Simulation summary

* KBS₂ (R-3c): r2SCAN+rVV10 density 1.97 g/cm³, E_compound − E_competing phases -44 meV atom⁻¹, cohesive energy 4.36 eV/atom
* CsCl-type PdBe: DFT-r2SCAN magnetic moment 0.00 μB per atom
* Ti3SiN2 (P63/mmc), interstitial Zn: DFT-r2SCAN interstitial zinc binding energy -2.07 eV, voltage for inserting one zinc atom -1.04 V, effective volume of one added zinc atom 13.0 Å³, change in total magnetic moment of the cell on adding one Zn atom 0.00 μB
* Ag₂BeGeSe₄ (I-4): DFT-HSE06 theoretical energy gap 1.73 eV
* Rb₂MnO₄ (001) (Pnma): DFT-r2SCAN (remark: on (001), nearest to O) r2SCAN activation energy for dissociation of adsorbed H₂ 0.82 eV, r2SCAN E_act for surface dissociation of H₂ (gas-phase initial state) 0.758 eV, DFT-r2SCAN transition-state energy for bond cleavage in H₂ 0.76 eV
* CaIn (Pm-3m): r2SCAN+rVV10 magnetic moment 0.00 μB per atom
* Sc₆FeTe₂ (10-10) (P-62m): DFT-r2SCAN electron work function 3.23 eV
* Cu₂GaTe₃ (100) (Imm2): DFT-r2SCAN electron work function 5.20 eV
* ZnO, hydrogen at an interstitial site: a hydrogen-like model (on r2SCAN's band mass) (remark: a hydrogen-like estimate) DD-RSH-CAM donor ionization energy 0.03 eV, min(ET − EV, EC − ET) for the deepest defect level in DD-RSH-CAM 0.03 eV
* La₃Al₅O₁₂ garnet: an estimate of Ce³⁺'s light (r2SCAN+U ΔSCF and a learned potential's force constants, scaled to measurement) estimated Eem (Ce³⁺, 5d→4f) 1.99 eV
* Pt2Au (P-3m1), interstitial C: revTPSS (remark: in a cell of 12 atoms) interstitial carbon binding energy -1.46 eV, effective volume of one added carbon atom 8.6 Å³
* Hf₂ZrN (010) (Cmmm): DFT-r2SCAN electron work function 3.52 eV
* AgGaTe₂ (110) (I-42d): DFT-r2SCAN surface energy 0.28 J m-2
* TiTaRe₂ (Fm-3m): r2SCAN+rVV10 density 16.13 g/cm³, cohesive energy 7.82 eV/atom, D(EF) 0.486 per eV per atom
* NaBa₃TaO₆ (R-3c): DFT-HSE06 theoretical energy gap 4.96 eV
* La₃CuGeS₇ (10-10) (P6₃): DFT-r2SCAN ionisation energy 5.65 eV
* Bi₁₆MgNi₇O₄₈ (C2/m): r2SCAN+U average volume per atom 12.6 A^3/atom
* Ca₂Pd₄As₃ (114) (I-4m2): DFT-r2SCAN electron work function 4.25 eV
* quadruple perovskite SmCu₃Mn₄O₁₂ (310) (Im-3): DFT-r2SCAN surface energy 1.61 J m-2
* Y3GaO6 (Cmc21): a fit to the RPA's screening (on r2SCAN's bands) screening wave vector 1.43 Å⁻¹
* half-Heusler MgNiSb (F-43m): DFT-r2SCAN shear modulus G 49 GPa, tensile modulus 126 GPa
* Cd₅OS₄ (I-4m2): r2SCAN+rVV10 density 5.14 g/cm³, E_compound − E_competing phases 52 meV atom⁻¹, cohesive energy 3.01 eV/atom
* Ba₂Ru₇O₁₈ (P-1), helium at an interstitial site: DFT-r2SCAN interstitial helium binding energy -1.25 eV, effective volume of one added helium atom 7.4 Å³, change in total magnetic moment of the cell on adding one He atom 0.00 μB
* Ag₂ZnIn₂S₅ (Cm), substitutional phosphorus on the sulfur site: the study of a defect (r2SCAN, against HSE06's band edges) defect formation energy (DFE) with EF at the center of the band gap, under defect-favoring growth conditions 1.01 eV
* Gd₂Hg (103) (I4/mmm): DFT-r2SCAN electron work function 3.37 eV
* CaPtGe₂ (Immm): DFT-r2SCAN B0 100 GPa
* ZnPtO₃ (R-3): DFT-HSE06 theoretical energy gap 3.31 eV
* Pt2NiGe (Fmmm), (111) surface: the study of adsorption in BEEF-vdW (on RPBE's structures) BEEF-vdW ensemble uncertainty in the H adsorption energy 0.08 eV, BEEF-vdW uncertainty in the adsorption energy of OOH 0.34 eV, Bayesian error estimate (BEEF-vdW) for the difference in hydrogen and OOH adsorption energies 0.34 eV
* LaAu₂AlGe (P4/nmm), neutral aluminum monovacancy: DFT-r2SCAN vacancy-induced change in total magnetic moment 0.00 μB
* HfGaGe (010) (Cmcm): DFT-r2SCAN surface energy 1.17 J m-2
* ZrNb2 (I4/mmm), (103) surface, slab: large: DFT-r2SCAN F adsorption energy (r2SCAN) -2.717 eV
* CuPdS₂ (C2/m): DFT-r2SCAN shear modulus G 27 GPa, tensile modulus 71 GPa